DFT results

CdRuPdIn (F4̄3m, no. 216), on the lattice of MgRuPdIn by PBEsol → D(E) averaged from about 0.2 eV below to about 0.2 eV above EF 0.421 states/eV per atom, average electron speed at the Fermi level 5.163 10⁵ m/s
CaCdCu (P4/nmm) by TM → D(E) averaged from about 0.2 eV below to about 0.2 eV above EF 0.526 states/eV per atom
Ca₂Pd₃Ge (R3̄m, no. 166) by r2SCAN → D(E) averaged from about 0.2 eV below to about 0.2 eV above EF 0.291 states/eV per atom, intraband plasma frequency ωp (isotropic average) 4.159 eV, basal-plane Drude plasma energy ħω_p 3.469 eV, ħω_p,c 5.275 eV, orientation-averaged ρλ product 20.55 10⁻¹⁶ Ω m², bulk resistivity × MFP, basal plane 27.36 10⁻¹⁶ Ω m²
Hf₅Mg (P4/mmm, no. 123) by HISS → D(E) averaged from about 0.2 eV below to about 0.2 eV above EF 0.769 states/eV per atom